Calculated properties

Formula, Case, Theory, Remark, min E_seg vs. substitutional solute in bulk Ru (E_seg < 0: segregation favored) [eV]
Cu at the (11-22)[1-100] symmetric tilt grain boundary in hcp Ru, one solute atom per 0.95 nm², r2SCAN, this method missed its lab check, -0.25